First-principles data

| Crystal | System | Method | Remark | Result |
|---|---|---|---|---|
| amorphous In-Zn oxide (In:Zn = 1:5) | Zn atom (bonded to 4 O; 3.19 Å from the defect) at an O vacancy (charge 0; the missing O was bonded to 4 Zn; nearest metals Zn at 1.5 Å, Zn at 1.8 Å, Zn at 2.0 Å, Zn at 2.4 Å and Zn at 3.2 Å) | DFT (r2SCAN) | such values missed their lab check; a learned potential made the glass | QCC C_Q for Zn-67 14.5 MHz; electric-field-gradient (EFG) asymmetry η 0.33 |
| InGaZnO$_4$ with an amorphous structure | Zn atom (bonded to 4 O; 3.10 Å from the defect) at interstitial H (charge -1; as a hydroxyl; nearest metals Zn at 2.2 Å, Zn at 2.4 Å, In at 2.8 Å, Ga at 2.9 Å and Zn at 3.1 Å) | DFT (r2SCAN) | such values missed their lab check; a learned potential made the glass; metals trap two of the electrons, and in HSE06 such forms are almost never as stable as charge +1; includes a lasting rearrangement of the glass | QCC C_Q for Zn-67 20.7 MHz; electric-field-gradient (EFG) asymmetry η 0.29 |
| amorphous mixed oxide of indium, gallium and zinc in the atomic proportions 10:1:1 | Zn atom (bonded to 4 O; 3.51 Å from the defect) at an O vacancy holding one H (charge -1; as H on metal; the missing O was bonded to 4 In; nearest metals In at 2.2 Å, In at 2.4 Å, In at 2.5 Å, In at 2.6 Å and In at 2.6 Å) | HSE06 on r²SCAN geometries | such values missed their lab check; a learned potential made the glass; it may ionize in a larger cell; metals trap two of the electrons, and in HSE06 such forms are almost never as stable as charge +1 | QCC C_Q for Zn-67 -16.0 MHz |
| amorphous mixed oxide of indium, gallium and zinc in the atomic proportions 5:1:3 | Zn atom (bonded to 4 O; 3.75 Å from the defect) at interstitial H (charge -1; as H on metal; nearest metals Zn at 1.7 Å, Ga at 1.7 Å, Zn at 2.8 Å, Zn at 2.9 Å and Ga at 3.1 Å) | LAK on r²SCAN geometries | such values missed their lab check; a learned potential made the glass; usually not the lowest form at this charge; includes a lasting rearrangement of the glass | QCC C_Q for Zn-67 25.0 MHz |
| amorphous In-Ga-Zn oxide (In:Ga:Zn = 1:1:4) | Zn atom (bonded to 4 O; 2.53 Å from the defect) at interstitial H (charge -1; as a hydroxyl; nearest metals Zn at 2.5 Å, Zn at 2.5 Å, Zn at 2.5 Å, Zn at 2.6 Å and Zn at 3.1 Å) | DFT (r2SCAN) | such values missed their lab check; a learned potential made the glass; metals trap two of the electrons, and in HSE06 such forms are almost never as stable as charge +1 | QCC C_Q for Zn-67 18.2 MHz; electric-field-gradient (EFG) asymmetry η 0.82 |
| amorphous mixed oxide of indium, gallium and zinc in the atomic proportions 2:1:3 | Zn atom (bonded to 4 O; to 5 O without the defect; 3.13 Å from the defect) at an O vacancy holding one H (charge -1; as H on metal; the missing O was bonded to 1 In and 2 Zn; nearest metals Zn at 1.9 Å, Zn at 2.2 Å, In at 2.4 Å, In at 2.8 Å and Zn at 3.1 Å) | HSE06 on r²SCAN geometries | such values missed their lab check; a learned potential made the glass; it may ionize in a larger cell; metals trap two of the electrons, and in HSE06 such forms are almost never as stable as charge +1 | QCC C_Q for Zn-67 -20.5 MHz |
| amorphous mixed oxide of indium, gallium and zinc in the atomic proportions 5:1:6 | Zn atom (bonded to 4 O at 1.91 to 1.99 Å) (the lower in coupling of 2 such), defect-free, quenched sample 2 | HSE06 on r²SCAN geometries | such values missed their lab check; a learned potential made the glass | QCC C_Q for Zn-67 -15.3 MHz |
| amorphous In-Zn-O with In:Zn = 1:3 | Zn atom (bonded to 4 O at 2.01 to 2.18 Å), defect-free, quenched sample 3 | DFT (r2SCAN) | such values missed their lab check; a learned potential made the glass | QCC C_Q for Zn-67 49.0 MHz; electric-field-gradient (EFG) asymmetry η 0.22 |